DFT results

r2SCAN-L run on Al6 Au1 Sr1 (P4/mmm, #123) finished: density of states within about 0.4 eV of the Fermi energy = 0.242 states/eV per atom
optB88-vdW run on Cu4 Hg2 S3 Si2 Te5 (P1, #1) (remark: doubtful: it includes the strain energy of another functional's geometry) finished: ΔE_mix vs. Pmn21 Cu2HgSiS4 and Pmn21 Cu2HgSiTe4 = 30.47 meV/atom
DFT (r2SCAN) run on Co2 Sc3 Zn1 (101) (P4/mmm, #123), 5.9 Å thick film (remark: doubtful: it includes the strain energy of another functional's geometry) finished: γ_surf = 1.8 J/m2
BLYP run on Fe1 Hf4 Pt1 (101) (P4/mcc, #124), 8.3 Å thick film finished: density of states within about 0.2 eV of the Fermi energy = 1.097 states/eV per atom
vdW-DF2 run on Pt2 S2 Se4 Ti1 (P-3m1, #164), neutral antisite Ti on the Pt sublattice (Ti_Pt), supercell of 36 atoms (remark: doubtful: the average over energy may be far from the value at the Fermi level itself, and can even change the other way) finished: density of states within about 0.4 eV of the Fermi energy = 0.386 states/eV per atom
PBEsol+SOC run on Fe1 Ga3 Pt2 U3 (P-6, #174) (remark: doubtful) finished: magnetic moment = 0.4 μB/atom
DFT (PBEsol) run on Ge1 N1 Ti2 (R-3m, #166) finished: c13 = 121.3 GPa, c33 = 296.5 GPa, c44 = 42.24 GPa, Voigt-Reuss-Hill Poisson ratio ν_VRH = 0.358, isotropic aggregate VP = 6.415 km/s, transverse wave speed cT in a polycrystalline solid = 3.013 km/s
DFT (r2SCAN) run on Zr2AuZn (I4/mmm) finished: density of states within about 0.4 eV of the Fermi energy = 0.924 states/eV per atom
DFT (PBEsol) run on Ba8ZnHg3As2P6 (P1) finished: E_form = -0.9 eV per atom
vdW-DF run on Br2 Cl1 I1 (C2/m, #12) (remark: doubtful) finished: effective mass of electrons = 3.13 m_0
PET-OMAD-S (machine-learned potential) run on Al1 O3 Sn1 (10-10) (P-31m, #162), 8.6 Å thick film finished: γ_surf = 1.2 J/m2
DFT (PBEsol) run on B19 MoRh (001), 14.3 Å thick film finished: work function Φ = 4.9 eV
r2SCAN+D3(BJ) run on Ta4Se3S5 (Cm) finished: crystal density = 7.444 g cm⁻³, average distance from each atom to its closest neighbor = 2.493 Å, unit cell dimension a = 11.78 Å, cell parameter along the b axis = 6.810 Å, c = 7.433 Å, β angle of the conventional unit cell = 123.0 degrees
DFT (r2SCAN) run on Au3In4Sn2 (I-4m2), neutral C interstitial, 45-atom cell finished: maximum host-atom displacement = 0.564 Å
DFT (PBEsol) run on CuAlSTe (Cc), (010) surface, 7.9 Å film finished: ionisation energy = 5.3 eV
DFT (r2SCAN) run on Hg2 S4 Se1 Zn3 (010) (Cm, #8), 7.9 Å thick film finished: CBM depth below vacuum = 4.3 eV
BEEF-vdW run on Co1 Pt3 Se8 (R-3m, #166), Pd-on-Pt substitution (Pd_Pt), x_Pd = 16.7% finished: density of states within about 0.4 eV of the Fermi energy = 0.410 states/eV per atom
DFT (PBEsol) run on ruthenium monoboride (110) (I41md, #109), 4.0 Å thick film finished: density of states within about 0.2 eV of the Fermi energy = 0.652 states/eV per atom
hybrid DFT (HSE06) run on Hf5Mn4Ru (P4/mmm), (110) surface, 6.7 Å film (remark: doubtful: it includes the strain energy of another functional's geometry) finished: γ_surf = 1.8 J/m2
DFT (r2SCAN) run on AgCdGaTe2Se (Cc) (remark: doubtful) finished: hole conductivity effective mass (directional harmonic mean) = 0.189 m_0
TASK run on D019 Co3Pt finished: density of states within about 0.2 eV of the Fermi energy = 0.556 states/eV per atom, DOS spin polarization near EF = -63.75 %, maximum spin magnetic moment on a single atom = 2.020 μ_B
hybrid DFT (HSE06) run on MnCo2Se6 (C2/m), sheet, 2 layers finished: magnetic moment = 0.3 μB/atom
DFT (r2SCAN) run on Mo4 Nb1 Ru2 Ti1 (11-20) (R-3m, #166), 4.4 Å thick film finished: γ_surf = 2.4 J/m2
DFT (PBEsol) run on Co2 F6 Ra1 (P-31m, #162), neutral interstitial Li atom (Li_i), supercell of 27 atoms finished: M_tot per cell = 17 μ_B, maximum spin magnetic moment on a single atom = 2.559 μ_B